First-principles data

Q: What does rev-vdW-DF2 give for substitutional Si on the W site next to Se vacancy in freestanding 2H-WSe2 monolayer (remark: not checked against measurements)?
A: The binding energy (positive if they attract) (between neutral defects) is 1.29 eV.

Task: estimate the LAK + Landauer transport result for the symmetric Σ17 (530)[001] tilt boundary in bcc Mo with Sn atoms at the interface (substituted for Mo, areal solute concentration 3.46 atoms/nm²) (remark: the same calculation in r2SCAN missed its lab check on pure metals' clean boundaries; may not be converged).
Answer: specific resistance added to the clean boundary's 0.122 fΩ m², specific resistance 1.06 fΩ m², mean electron reflection probability 55.1 % and Landauer conductance per area 0.5199 ×10¹⁵ S/m²

Task: estimate the DFT (r2SCAN) result for a Ga atom (with a share of the trapped electrons; neighbours O at 1.85 and 1.88 Å; H at 1.60 Å; nearest metal In at 2.57 Å; 1.27 Å from the defect) at an O vacancy with one H 2.4 Å away (charge -1; as H on metal; the missing O was bonded to 1 In and 2 Ga; the metals nearest to the vacant site are Ga at 1.3 Å, In at 1.9 Å, Ga at 2.2 Å, Ga at 3.6 Å and In at 3.6 Å) in In-Ga-O in the amorphous phase (In:Ga at. ratio 1:1) (remark: a learned potential made the glass; metals trap two of the electrons, and in HSE06 such forms are almost never as stable as charge +1).
Answer: gain of s electrons in the atom's sphere (relative to the same atom without the defect) 0.12

Task: estimate the r2SCAN + T-matrix result for carbon in an interstitial position (C(i)) in rocksalt MgO (charge state 0, 2 unpaired spins) (remark: not checked against measurements; leaves out scattering by the defect's spin or reorientation).
Answer: lowest resonant phonon-scattering frequency (sharp or broad, from the scattering phase shifts) 5.1 THz